{"compound": "Tl2SiO3", "space_group": "P4/n", "method": "r2SCAN", "mass per unit volume [g/cm3]": 6.27, "atomisation energy per atom [eV per atom]": 4.77}
{"compound": "AlTaO4 (aluminum tantalate)", "space_group": "Cmmm", "method": "r2SCAN", "mass per unit volume [g/cm3]": 7.29, "formation energy with respect to competing phases [meV/atom]": 57, "atomisation energy per atom [eV per atom]": 6.97, "lab value": "AlTaO4 (alumotantite, Pbcn): density 7.47 g/cm³"}
{"compound": "Pt2Ge", "space_group": "P63/mmc", "method": "r2SCAN", "mass per unit volume [g/cm3]": 15.17, "formation energy with respect to competing phases [meV/atom]": 124, "atomisation energy per atom [eV per atom]": 5.37, "density of states at the Fermi energy [per eV per atom]": 0.28}
{"compound": "Mg2TiGeO6", "space_group": "R3", "method": "r2SCAN", "mass per unit volume [g/cm3]": 4.42, "formation energy with respect to competing phases [meV/atom]": 30, "atomisation energy per atom [eV per atom]": 5.67}
{"compound": "Rh5Pd3Sn2", "space_group": "R-3m", "method": "r2SCAN", "mass per unit volume [g/cm3]": 11.71, "formation energy with respect to competing phases [meV/atom]": 56, "atomisation energy per atom [eV per atom]": 4.86, "density of states at the Fermi energy [per eV per atom]": 0.97}
{"compound": "GeO2", "space_group": "Pbca", "method": "r2SCAN+rVV10", "mass per unit volume [g/cm3]": 6.04, "atomisation energy per atom [eV per atom]": 5.09, "lab value": "GeO2 (phase not stated): density 4.228 g/cm³ (given as specific gravity); GeO2 (rutile, P42/mnm): cohesive energy 340.9 kcal/mol"}
{"compound": "Zr3SiC", "space_group": "Cmcm", "method": "r2SCAN", "mass per unit volume [g/cm3]": 6.04, "formation energy with respect to competing phases [meV/atom]": 28, "atomisation energy per atom [eV per atom]": 6.75, "density of states at the Fermi energy [per eV per atom]": 0.52}
{"compound": "Sr5Bi2Te2", "space_group": "P21", "method": "r2SCAN+rVV10", "mass per unit volume [g/cm3]": 5.56, "formation energy with respect to competing phases [meV/atom]": 42, "atomisation energy per atom [eV per atom]": 3.71}
{"compound": "KNa7(C2O4)4", "space_group": "P1", "method": "r2SCAN+rVV10", "mass per unit volume [g/cm3]": 2.43, "formation energy with respect to competing phases [meV/atom]": 33, "atomisation energy per atom [eV per atom]": 5.30}
{"compound": "BaCdAlF7", "space_group": "P2/c", "method": "r2SCAN+rVV10", "mass per unit volume [g/cm3]": 5.20, "formation energy with respect to competing phases [meV/atom]": 0, "atomisation energy per atom [eV per atom]": 4.99}
{"compound": "Y2Mo3O12 (yttrium molybdate)", "space_group": "R-3c", "method": "r2SCAN", "mass per unit volume [g/cm3]": 2.95, "formation energy with respect to competing phases [meV/atom]": 9, "atomisation energy per atom [eV per atom]": 6.20, "lab value": "Y2Mo3O12 (tetragonal, P-421m): density 4.79 g/cm³"}
{"compound": "YNi4B", "space_group": "P6/mmm", "method": "r2SCAN", "mass per unit volume [g/cm3]": 7.62, "formation energy with respect to competing phases [meV/atom]": -22, "atomisation energy per atom [eV per atom]": 5.28, "density of states at the Fermi energy [per eV per atom]": 0.38}
{"compound": "CuBe2GaTe4", "space_group": "I-42m", "method": "r2SCAN+rVV10", "mass per unit volume [g/cm3]": 5.58, "formation energy with respect to competing phases [meV/atom]": 18, "atomisation energy per atom [eV per atom]": 3.49}
{"compound": "Re17OsGeAs41", "space_group": "Cm", "method": "r2SCAN+rVV10", "mass per unit volume [g/cm3]": 10.69, "formation energy with respect to competing phases [meV/atom]": 27, "atomisation energy per atom [eV per atom]": 4.61, "density of states at the Fermi energy [per eV per atom]": 0.23}
{"compound": "CuGeTeO6", "space_group": "C2", "method": "r2SCAN", "mass per unit volume [g/cm3]": 6.15, "formation energy with respect to competing phases [meV/atom]": 40, "atomisation energy per atom [eV per atom]": 4.19}
{"compound": "Bi2GaZrVO9", "space_group": "Cm", "method": "r2SCAN+rVV10", "mass per unit volume [g/cm3]": 7.06, "formation energy with respect to competing phases [meV/atom]": 98, "atomisation energy per atom [eV per atom]": 5.47}
{"compound": "Ni5Tl2Ga", "space_group": "I4/mmm", "method": "r2SCAN", "mass per unit volume [g/cm3]": 10.17, "atomisation energy per atom [eV per atom]": 3.73, "density of states at the Fermi energy [per eV per atom]": 0.553}
{"compound": "Lu6Y5AgO18", "space_group": "P-1", "method": "r2SCAN", "mass per unit volume [g/cm3]": 7.28, "formation energy with respect to competing phases [meV/atom]": 118, "atomisation energy per atom [eV per atom]": 6.80}
{"compound": "In2WO4", "space_group": "C2", "method": "r2SCAN+rVV10", "mass per unit volume [g/cm3]": 6.07, "atomisation energy per atom [eV per atom]": 5.24}
{"compound": "CsSe4S5", "space_group": "P-1", "method": "r2SCAN+rVV10", "mass per unit volume [g/cm3]": 3.39, "formation energy with respect to competing phases [meV/atom]": 34, "atomisation energy per atom [eV per atom]": 2.94}
{"compound": "InGa3Te4", "space_group": "P2/m", "method": "r2SCAN+rVV10", "mass per unit volume [g/cm3]": 5.33, "formation energy with respect to competing phases [meV/atom]": 9, "atomisation energy per atom [eV per atom]": 3.13}
{"compound": "Th13N14", "space_group": "P-1", "method": "r2SCAN", "mass per unit volume [g/cm3]": 11.44, "formation energy with respect to competing phases [meV/atom]": 29, "atomisation energy per atom [eV per atom]": 7.07, "density of states at the Fermi energy [per eV per atom]": 0.36}
{"compound": "Sn8Ge23TcTe32", "space_group": "Cm", "method": "r2SCAN+rVV10", "mass per unit volume [g/cm3]": 6.17, "formation energy with respect to competing phases [meV/atom]": 75, "atomisation energy per atom [eV per atom]": 3.31, "density of states at the Fermi energy [per eV per atom]": 0.00}
{"compound": "orthorhombic perovskite scandium chromite", "method": "r2SCAN", "mass per unit volume [g/cm3]": 4.85, "formation energy with respect to competing phases [meV/atom]": 23, "atomisation energy per atom [eV per atom]": 6.32}